Simulation summary

Q: What does HSE06 give for Sc2Al4WO12 (space group R-3) (temperature: 300)?
A: The κL,c (300 K, BTE, HSE06) is 10.74 W/m-K.

Task: estimate the HSE06 result for monoclinic Pt2SnO6 (space group P2/m) (temperature: 300).
Answer: κL,c (300 K, BTE, HSE06) 17.50 W/m-K

Task: estimate the HSE06 result for rhombohedral K4Ca(CN2)3 (space group R-3m) (temperature: 300).
Answer: κL,c (300 K, BTE, HSE06) 1.17 W/m-K

Q: What does HSE06 give for orthorhombic BeSiO3 (space group Ibam) (temperature: 300, grain: 20)?
A: The κL,c (300 K, BTE, HSE06) is 30.39 W/m-K.

Q: What does HSE06 give for trigonal La3Ga5HfO14 (space group P321) (temperature: 300)?
A: The κL,c (300 K, BTE, HSE06) is 1.20 W/m-K.

Task: estimate the HSE06 result for orthorhombic Ba2WO5 (space group Pnma) (temperature: 300).
Answer: κL,c (300 K, BTE, HSE06) 0.90 W/m-K

Q: What does HSE06 give for hexagonal tungsten trioxide (space group P63) (temperature: 300)?
A: The κL,c (300 K, BTE, HSE06) is 10.21 W/m-K.

Q: What does HSE06 give for ZnGa2GeN4 (space group Pmn21) (temperature: 300)?
A: The κL,c (300 K, BTE, HSE06) is 95.09 W/m-K.

Q: What does HSE06 give for rhombohedral ordered Sn0.2Si0.8 (space group R-3m) (temperature: 300)?
A: The κL,c (300 K, BTE, HSE06) is 19.03 W/m-K.

Task: estimate the HSE06 result for triclinic CuAl3SiAs4Te (space group P1) (temperature: 300).
Answer: κL,c (300 K, BTE, HSE06) 14.31 W/m-K

Q: What does HSE06 give for trigonal GaAl2As3 (space group P3m1) (temperature: 300)?
A: The κL,c (300 K, BTE, HSE06) is 37.71 W/m-K.

Q: What does HSE06 give for tetragonal RhSbO4 (space group I41md) (temperature: 300)?
A: The κL,c (300 K, BTE, HSE06) is 58.99 W/m-K.

Task: estimate the HSE06 result for 3R-CuRhO2 (temperature: 300).
Answer: κL,c (300 K, BTE, HSE06) 100.79 W/m-K

Task: estimate the HSE06 result for rhombohedral LaNdAl2O6 (space group R32) (temperature: 300, grain: 20).
Answer: κL,c (300 K, BTE, HSE06) 8.07 W/m-K

Task: estimate the HSE06 result for monoclinic LiLu2AgMg8S12 (space group C2) (temperature: 300).
Answer: κL,c (300 K, BTE, HSE06) 1.34 W/m-K

Q: What does HSE06 give for tetragonal GaIrTeO6 (space group P42nm) (temperature: 300)?
A: The κL,c (300 K, BTE, HSE06) is 34.89 W/m-K.

Q: What does HSE06 give for monoclinic strontium chromate (temperature: 300)?
A: The κL,c (300 K, BTE, HSE06) is 1.24 W/m-K.

Q: What does HSE06 give for cubic Sr2AlVO6 (space group Fm-3m) (temperature: 300, grain: 20)?
A: The κL,c (300 K, BTE, HSE06) is 7.12 W/m-K.

Q: What does HSE06 give for monoclinic YCo3O6 (space group C2/m) (temperature: 300)?
A: The κL,c (300 K, BTE, HSE06) is 19.86 W/m-K.

Task: estimate the HSE06 result for MgSe2 (space group Pnnm) (temperature: 300).
Answer: κL,c (300 K, BTE, HSE06) 8.36 W/m-K

Q: What does HSE06 give for trigonal Li2CaO2 (space group P-3m1) (temperature: 300)?
A: The κL,c (300 K, BTE, HSE06) is 7.81 W/m-K.

Task: estimate the HSE06 result for tetragonal ZnBe4Te5 (space group I-4m2) (temperature: 300).
Answer: κL,c (300 K, BTE, HSE06) 15.33 W/m-K

Task: estimate the HSE06 result for tetragonal ordered Cd0.5Zn0.5Se (space group I-42d) (temperature: 300).
Answer: κL,c (300 K, BTE, HSE06) 6.39 W/m-K

Q: What does HSE06 give for tetragonal CuBe2AlTe4 (space group I-4) (temperature: 300)?
A: The κL,c (300 K, BTE, HSE06) is 17.13 W/m-K.